Calculated properties

* 4H-SiC (space group P63mc), Ti on Si's site next to interstitial O, 4H polytype, charge -2, on the Si site with 4 C at 1.88 to 1.89 Å, atom: O with 3 Si at 1.77 to 1.80 Å, 1 Ti at 1.90 Å and 3 C at 2.29 to 2.31 Å, part of the defect: HSE06 ΔSCF on r²SCAN geometries (remark: such values missed their lab check) core-level O 1s binding-energy shift (relative to O on C's site at charge +2) -4.67 eV
* Ge at the Rh/TiN coincidence phase boundary with (111) planes facing each other and N-terminated TiN, preferred site, area per solute 1.00 nm², surface cell ratio 16:13, relative rotation 13.9°, residual TiN strain -0.4% / -0.4%: r²SCAN (remark: an idealized interface, with no sites tried inside the TiN) shortest Ge-Rh distance from the solute 2.64 Å, Bader charge of the Ge solute 0.50 e, Voronoi volume of the Ge solute 13.6 Å³
* amorphous InGaZnO_x (In/Ga/Zn molar ratio 1/4/1), O atom (bonded to 2 In and 1 Zn; to 2 In, 1 Ga and 1 Zn without the defect; 3.75 Å from the defect) at interstitial H (charge +1; as a hydroxyl; nearest metals Ga at 2.3 Å, In at 2.8 Å, Ga at 3.0 Å, Zn at 3.1 Å and Ga at 3.2 Å): HSE06 on r²SCAN geometries (remark: such values missed their lab check; a learned potential made the glass; includes a lasting rearrangement of the glass; the sign means little, as η is near 1) quadrupole coupling C_Q of ¹⁷O 2.41 MHz
* MgAl2O4 spinel, potassium-for-aluminum substitution: HSE06 zero phonon line (electron capture at charge -1) 5.33 eV, relaxation energy (electron capture at charge -1) 1.22 eV, mean phonon energy (electron capture at charge -1) 71 meV, lower bound on the Huang Rhys factor (electron capture at charge -1) 17.2, classical barrier to nonradiative capture (electron capture at charge -1) 3.47 eV, emission peak if radiative (electron capture at charge -1) 4.11 eV
* tetragonal GeO2, arsenic–antimony complex (As_Ge–Sb_Ge), lowest-energy configuration for each charge state: DD-r²SCAN (remark: the pair may not be bound; not checked against measurements) lowest principal value of the elastic dipole (positive if it expands the crystal) (charge +2, Fermi level at the valence band top) 7.3 eV, middle principal value of the elastic dipole (positive if it expands the crystal) (charge +2, Fermi level at the valence band top) 12.9 eV, highest principal value of the elastic dipole (positive if it expands the crystal) (charge +2, Fermi level at the valence band top) 12.9 eV
* O interstitial near the amorphous Al2O3/amorphous InGa3Zn2O8 interface, 1.9 Å into the amorphous InGa3Zn2O8 from interface 1, bonded to 2 Ga + 1 Zn at charge +1, bonded to 1 Ga + 1 In + 1 Zn at charge -2: HSE06 (remark: one site in one model; includes a wider rearrangement of the stack; the defect moves or rebonds away from this site; not converged with the cell's size; this method missed its lab check; includes rebonding) mass-weighted displacement ΔQ between the charge states (0/-2) 22.3 amu^½ Å
* isolated Cl adatom on a freestanding 2H-phase MoS2 monolayer biaxially stretched by 4%: r²SCAN+rVV10 (remark: such values missed their lab check) transition level above valence band (+1/0) 0.12 eV, transition level below conduction band (+1/0) 0.76 eV, transition level relative to the vacuum level (+1/0) -5.78 eV, transition level above valence band (0/-1) 0.87 eV, transition level below conduction band (0/-1) 0.01 eV, transition level relative to the vacuum level (0/-1) -5.03 eV
* ZnTe (F-43m) with 6.25% of the Zn atoms replaced by Cu (1.1×10²¹ cm⁻³), ordered neutral dopants, r2SCAN+rVV10 lattice parameters of the pristine host, spin-orbit coupling neglected: TASK on r²SCAN geometries (remark: not checked against measurements) spectral weight kept by the unfolded band (at the Fermi surface) 63 %, share of the band on Cu (at the Fermi surface) 23 %, share of the band on the replaced atom before doping (at the Fermi surface) 1.1 %
* α-cristobalite SiO2(101) surface with 4.9 single silanol groups/nm², reaction Ta-O-H* + GaMe3 → Ta-O-GaMe2* + CH4 (next cycle's ligand exchange; following O-H* + TaCl5 → O-TaCl4* + HCl and then O-TaCl4* + H2O → O-TaCl3(OH)* + HCl and then O-TaCl3(OH)* + H2O → O-TaCl2(OH)2* + HCl and then O-TaCl2(OH)2* + H2O → O-TaCl(OH)3* + HCl and then O-TaCl(OH)3* + H2O → O-Ta(OH)4* + HCl; the grafted Ta is bonded to one O and one OH of the surface), lateral cell size 1.63 nm²: transition-state theory on rev-vdW-DF2//r²SCAN+rVV10 (remark: r2SCAN+rVV10 missed its lab check on barriers; other bonds change too) log10 of the rate constant of crossing the barrier in s⁻¹ (from the adsorbed state, 300 °C) 7.1, log10 of the rate constant of crossing the barrier in s⁻¹ (from the adsorbed state, 400 °C) 7.8
* interstitial H in amorphous In-Ga-Zn oxide (In:Ga:Zn = 3:1:2), 168-atom sample no. 5, Fermi level at the conduction band minimum, against ½H2: r²SCAN (remark: a learned potential made the glass; the activation energy is too high, to judge by measurements) lowest formation energy plus long-range migration barrier (charge +1) -0.18 eV
* gaseous Mn(SiH3)(CO)5, name: pentacarbonyl(silyl)manganese: ωB97M-V without VV10//ωB97X-D3(BJ) (remark: not checked against measurements) mean static electronic polarizability 19.4 Å³
* amorphous In-Ga-Zn oxide (In:Ga:Zn = 1:2:1), O atom (bonded to 1 In, 2 Ga and 1 Zn; 2.86 Å from the defect) at an O vacancy holding two H (charge 0; as two H on metals; the missing O was bonded to 1 In, 1 Ga and 1 Zn; nearest metals Zn at 1.8 Å, Ga at 2.1 Å, In at 2.6 Å, Ga at 3.1 Å and Ga at 3.2 Å): r²SCAN (remark: not checked against measurements; a learned potential made the glass; with the core hole its sign may differ) initial-state O 1s binding-energy shift (relative to its element's mean in the defect-free film) 0.39 eV, initial-state O 1s binding-energy shift (relative to the same atom without the defect) 0.11 eV
* bilayer of boron phosphide on WSSe (S-W-Se from the bottom) sliding from AbA Ba to AbA Cb stacking, anion positions in capital letters, lowest plane first, strained to remove the lattice mismatch: optB86b-vdW (remark: not checked against measurements; sensitive to the choice of valence shells) interlayer binding energy (in AbA Cb stacking) 24.56 meV/Å², sliding barrier (out of AbA Cb stacking) 24.21 meV per unit cell, sliding barrier per area (out of AbA Cb stacking) 2.694 meV/Å², sliding barrier (out of AbA Ba stacking) 0.58 meV per unit cell, peak interlayer shear stress (out of AbA Cb stacking) 509 MPa
* Mo(110)/w-Al0.67Sc0.33N(0001)/Mo(110) capacitor in short circuit, 8 cation planes thick, ordered alloy with zigzag chains of the rarer cation, bcc Mo strained to fit the film, single domain, with Si in place of all the outermost cations at its top interface, polarized away from the top interface: r²SCAN+rVV10 (remark: not checked against measurements; an interface reacted) shift of the top interface's electron barrier from the stoichiometric interface's -0.23 eV
* cubic ordered Ga0.25Al0.75P (space group P-43m, No. 215), manganese-for-aluminum substitution, ordered compound, μi set to the pure elements: rev-vdW-DF2 with HSE06 band edges (remark: not checked against measurements) formation energy with Fermi level in mid gap 1.83 eV, most stable charge with Fermi level in mid gap -1 e
* bare TiN(100), C atom (in C4H12HfN2; bonded to 3 H and N; C-N 1.44 Å) of the adsorbed product of the step Hf(NMe2)3* → Hf(NMe2)2* + NMe2* (earlier: Hf(NMe2)4 dissociates at its bond to NMe2), coverage 0.86 per nm²: r²SCAN ΔSCF on r²SCAN+rVV10 geometries (remark: not checked against measurements; the program warned about the relaxation's electronic state; the product may have lower forms) initial-state part of the C 1s shift (relative to C bonded to 3 H and N in gaseous Hf(NMe2)4, a mean over 8 such atoms, after adding the adsorbate-free surface's work function) -0.20 eV
* elementary step SiHOCH3* → SiOCH3* + H* on the Si-terminated ZrSi2(021) surface, axes c < a < b: rev-vdW-DF2 (remark: not checked against measurements) reaction energy (each species adsorbed separately) -0.63 eV
* bare RuAl(110), ordered monolayer of the alkyne C20H38 (R-C≡CH → RCC* + ½ H2, R = octadecyl), 5.32 molecules per nm², 2 per cell: BEEF-vdW on rev-vdW-DF2 geometries (remark: not checked against measurements; r2SCAN+rVV10's magnetism here may be an artefact) reaction energy per molecule (from the uncoated surface and the gas, negative if favourable) -2.66 eV, work function of the uncoated surface 4.91 eV
* reaction Ir(cod)(Cp)* → Ir(cyclo[CCHCHCHCH])(cod)* + H* on Ir(211) precovered with 7.7 NH per nm², 1.82 nm² cell, cod: 1,5-cyclooctadiene: harmonic transition-state theory on RPBE//rev-vdW-DF2 (remark: any barrier to entering the layer is left out; may be too fast, as any rise to the separated fragments isn't counted) log10 of the reaction probability per collision from the gas (300 °C, if the layer doesn't block it) -28.8
* a 6-layer stack of BN in Ab Bc Ca Ab Ca Ab stacking, sites lettered from the bottom, anions in capitals: r²SCAN+rVV10 (remark: not checked against measurements) mean electrostatic potential at layer 5's atoms minus layer 4's (from the bottom) -118.9 mV, electron transfer upward from layer 4 to layer 5 3.29 ×10¹² cm⁻², mean electrostatic potential at layer 6's atoms minus layer 5's (from the bottom) 90.2 mV, electron transfer upward from layer 5 to layer 6 -2.99 ×10¹² cm⁻²
* amorphous GaZnO_x (Ga/Zn = 5/1), O atom (bonded to 3 Ga at 1.87 to 1.95 Å) (the higher in coupling of 2 such), quenched, defect-free, sample ID 4: r²SCAN with semicore states (remark: such values missed their lab check; a learned potential made the glass) quadrupole coupling C_Q of ¹⁷O 4.78 MHz
* diamond cubic Si (space group Fd-3m), Sn on Si's site next to interstitial Cu, charge 0, spin 1/2, about C2v symmetry, nucleus: Cu with 9 Si at 2.44 to 2.79 Å and 1 Sn at 2.77 Å, part of the defect and with the most spin: r²SCAN on HSE06 geometries (remark: not checked against measurements; probably depends on the cell's size) quadrupole coupling eQVzz/h of ⁶³Cu 4.23 MHz
* clean (110) surface of molybdenum, band of the antisymmetric deformation of CH3 bonded to O (2 modes per cell) at the reacting site before the step OMe* + H* → MeOH (earlier: MeOH dissociates at a bond to H), A_cell = 1.1 nm²: rev-vdW-DF2 (remark: such values missed their lab check in r2SCAN+rVV10) harmonic wavenumber (intensity-weighted mean) 1423 cm-1
* amorphous InZnO_x (In/Zn = 1/3), Zn atom (bonded to 4 O; 3.90 Å from the defect) (the lower in coupling of 2 such) at an O vacancy with one H 3.5 Å away (charge -1; as H on metal; the missing O was bonded to 1 In and 3 Zn; the metals nearest to the vacant site are Zn at 1.5 Å, Zn at 2.0 Å, Zn at 2.1 Å, In at 2.1 Å and In at 3.5 Å): r²SCAN (remark: such values missed their lab check; a learned potential made the glass; it may ionize in a larger cell; metals trap two of the electrons, and in HSE06 such forms are almost never as stable as charge +1; the sign means little, as η is near 1) quadrupole coupling C_Q of ⁶⁷Zn -19.0 MHz, field-gradient asymmetry η 0.90
* monoclinic ZrO2 (space group P21/c), interstitial C, net spin 1 μB at charge +3 and 0 μB at charge +2, in a metastable form at charge +3: r²SCAN (remark: one charge is never the lowest (negative U); the host also self-traps holes; from an extrapolated curve; such barriers missed their lab check, and real ones can be far lower) Marcus capture barrier (hole capture at charge +2) 0.14 eV
* gaseous VOF3, name: trifluorooxovanadium: binary-encounter-Bethe (BEB) theory on G0W0 levels//ωB97X-D3(BJ) (remark: not checked against measurements) total electron-impact ionization cross section at 200 eV 7.33 Å², total electron-impact ionization cross section at 500 eV 4.91 Å², total electron-impact ionization cross section at 1000 eV 3.14 Å²
* cubic ordered In0.25Al0.75As (space group P-43m, No. 215), chlorine-for-arsenic substitution, atomically ordered alloy: r²SCAN with HSE06 band edges transition level above valence band (+2/0) 1.22 eV, transition level below conduction band (+2/0) 0.93 eV
* SiH3I on Si-terminated Mo5Si3(110): rev-vdW-DF2 (remark: some starts fell apart, so it may be short-lived) zero-point energy change on adsorption -0.02 eV, net Bader charge on the adsorbate -0.40 e, work function change on adsorption (one adsorbate per 1.01 nm²) 0.05 eV, highest harmonic wavenumber of the adsorbate 2135 cm-1
* diffusion of subsurface H toward the Co/Si-terminated CoSi2(110) surface, H coverage 9.9 nm⁻² (8 atoms/cell), the most weakly held atom returning from its lowest-energy site at depth ≤2.15 Å to its lowest-energy surface site, the rest remaining adsorbed, no tunneling: r²SCAN+rVV10 + harmonic transition-state theory on rescaled rev-vdW-DF2 geometries and vibrations (remark: not checked against measurements; rough, as the saddle is mainly a motion of other atoms; the saddle leads to a state with another adatom moved) log10 of the rate constant in s⁻¹ (200 °C) 12.6, log10 of the rate constant in s⁻¹ (300 °C) 12.7, log10 of the rate constant in s⁻¹ (400 °C) 12.8
* a-Zn2SiO4, reaction Si-O + CH3OH → Si-OCH3 + H-O of one molecule with one Si-O bond, attack on Si with 4 O ligands, at one bond of length 1.58 Å selected for a low TS, leaving O attached to 1 Si and 1 Zn at 136° relative to the bond: r²SCAN+rVV10 (remark: this method missed its lab check on reaction energies; a learned potential made the glass; other bonds change too; the search is unsure in glasses with a metal; the attacked bond doesn't fully break; counted from a lower form of the glass) reaction energy (from the free gas and the empty glass, negative if favourable) -0.13 eV
* amorphous In-Ga oxide (In:Ga = 1:2), Ga atom (bonded to 4 O at 1.82 to 1.88 Å), defect-free, quenched sample 3: LAK on r²SCAN geometries (remark: such values missed their lab check; a learned potential made the glass) quadrupole coupling C_Q of ⁷¹Ga -18.1 MHz
* amorphous InGaZnO4 (cooled at 3 K/ps), O atom (bonded to 2 In, 1 Ga and 1 Zn at 1.92 to 2.18 Å), defect-free, quenched sample 6: LAK on r²SCAN geometries (remark: such values missed their lab check; a learned potential made the glass) quadrupole coupling C_Q of ¹⁷O 1.63 MHz